Computed values

| Compound | Symmetry | System | Theory | Remark | Result |
|---|---|---|---|---|---|
| orthorhombic CdSn<sub>2</sub>Te<sub>3</sub> | Fmmm, No. 69 | - | r2SCAN+SOC | - | volume 30.9 Å³ per atom |
| BaPd4Ge4 | I4/m | (101) surface, 8.3 Å film | optB86b-vdW | doubtful: it includes the strain energy of another functional's geometry | surface energy 1.01 J/m² |
| rhombohedral ReCsF<sub>6</sub> | R-3, No. 148 | (11-20) surface plane, 8.0-Å-thick slab | hybrid DFT (HSE06) | - | ionization energy 7.33 eV |
| orthorhombic GaInAsSb | P222<sub>1</sub>, No. 17 | (110) surface plane, 8.6-Å-thick slab | DFT (r2SCAN) | - | mean distance to the nearest neighbour 2.556 Å; distance between the film's outermost nuclei 7.445 Å; shortest distance between two atoms 2.452 Å |
| orthorhombic CrMo<sub>3</sub>WC<sub>5</sub> | Amm2, No. 38 | chromium-site copper, 1 of 5 replaced | optPBE-vdW | - | density of states within about 0.4 eV of the Fermi level 0.299 states/eV per atom |
| W2S2SeTe | Cm | sheet, 2 layers | N12-SX | - | calculated smallest direct gap 1.336 eV |
| orthorhombic Zn<sub>4</sub>Hg<sub>3</sub>CdTe<sub>8</sub> | Pmm2, No. 25 | mercury-site aluminum (site 2 of 2), 1 of 6 replaced | DFT (r2SCAN) | - | calculated widest gap near the Fermi level 0.698 eV; calculated gap between filled and empty levels 0.000 eV |
| rhombohedral Sn<sub>2</sub>Ca | R-3m, No. 166 | (11-20) surface plane, 4.4-Å-thick slab | DFT (LDA) | - | density of states within about 0.2 eV of the Fermi level 0.477 states/eV per atom |
| rhombohedral YLaAsSb | R3m, No. 160 | - | HSE12s | - | calculated band gap 0.00 eV |
| trigonal Hg<sub>2</sub>Cd<sub>2</sub>Se<sub>3</sub>Te | P3m1, No. 156 | selenium-site phosphorus (next to 1 Cd and 3 Hg), 1 of 12 replaced | DFT (r2SCAN) | - | substitution energy 1.48 eV |
| trigonal InNi<sub>8</sub>Sc<sub>3</sub> | P3m1, No. 156 | - | MACE-MPA-0 (machine-learned potential) | - | shear modulus (Hill average) 57.27 GPa; Young's modulus (Hill average) 150.3 GPa; elastic constant C11 229.1 GPa; elastic constant C12 99.68 GPa; elastic constant C13 81.60 GPa; elastic constant C33 215.6 GPa |
| orthorhombic YSO | Cmce, No. 64 | neutral native oxygen interstitial, calculated in a cell of 36 atoms | DFT-PBEsol | doubtful: it relaxed to a cell whose proportions differ from the given one's by over 8% | calculated widest gap near the Fermi level 1.123 eV; calculated gap between filled and empty levels 1.123 eV |